First-principles data

| compound | system | method | remark | result |
|---|---|---|---|---|
| decomposition of adsorbed CH₂C(CH₂)N to adsorbed CH₂CN and adsorbed CH₂ on Ni/Si-terminated NiSi(111) | - | harmonic transition-state theory on r²SCAN+rVV10//rev-vdW-DF2 | the same calculation in rev-vdW-DF2 missed its lab check on barriers; the surface itself rearranges | decadic logarithm of the forward rate coefficient in s⁻¹ at 200 °C -8.4; decadic logarithm of the forward rate coefficient in s⁻¹ at 300 °C -4.6; decadic logarithm of the forward rate coefficient in s⁻¹ at 400 °C -1.9; 300 °C reverse rate constant per site at unit coverages, log10(k/s⁻¹) -2.6 |
| 4H-SiC | Pᵢ, at the energy minimum of the migration path | HSE06 hybrid DFT | a rival form or path lies close; not checked against measurements | relaxation volume at charge -1, Fermi level at the top of the valence band 22.7 Å³; relaxation volume for q = -1, E_F at the CBM 22.4 Å³ |